{"formula": "cubic RuAg2", "sg": "Fm-3m", "xc": "PBEsol", "remark": "doubtful: it includes the strain energy of another functional's geometry", "ΔH_f [eV atom⁻¹]": 1.2}
{"formula": "hexagonal molybdenum phosphide (MoP)", "sg": "P6_3/mmc", "xc": "PBE", "ΔH_f [eV atom⁻¹]": -0.6}
{"formula": "tetragonal vanadyl molybdate (VMoO5)", "sg": "I4mm", "xc": "PBEsol", "remark": "doubtful: it includes the strain energy of another functional's geometry", "ΔH_f [eV atom⁻¹]": -2.1}
{"formula": "monoclinic Ag2BiS3", "sg": "P2_1/c", "xc": "PBE", "remark": "doubtful: it includes the strain energy of another functional's geometry", "ΔH_f [eV atom⁻¹]": -0.1}
{"formula": "cubic CoCuAl", "sg": "F-43m", "xc": "LAK", "remark": "doubtful: it includes the strain energy of another functional's geometry", "ΔH_f [eV atom⁻¹]": 0.3}
{"formula": "Ba2LaAu3O6", "sg": "P4/mmm", "xc": "PBE", "remark": "doubtful: it includes the strain energy of another functional's geometry", "ΔH_f [eV atom⁻¹]": -1.6}
{"formula": "rhombohedral Mg3Hg4S2Se5", "sg": "R3m", "xc": "PBE", "ΔH_f [eV atom⁻¹]": -0.6}
{"formula": "hexagonal antiperovskite Ba3NBi", "xc": "PBE", "ΔH_f [eV atom⁻¹]": -0.8}
{"formula": "trigonal SnBiBr", "sg": "P3m1", "xc": "rVV10", "ΔH_f [eV atom⁻¹]": -0.3}
{"formula": "Sn2SSe3", "sg": "P-3m1", "xc": "r²SCAN", "remark": "doubtful: it includes the strain energy of another functional's geometry", "ΔH_f [eV atom⁻¹]": -0.1}
{"formula": "rhombohedral ZnSnS3", "sg": "R3c", "xc": "PBE+D3(BJ)", "ΔH_f [eV atom⁻¹]": -0.5}
{"formula": "tetragonal Ba2TiTaO6", "sg": "P4/mmm", "xc": "PBE", "ΔH_f [eV atom⁻¹]": -3.1}